DFT results

crystal & symmetry & functional & magnetic moment [μB/atom] \\
\hline
ZrMoSi & Pnma & r2SCAN & 0.00 \\
Sn8Be7VSb16 & P1 & r2SCAN & 0.00 \\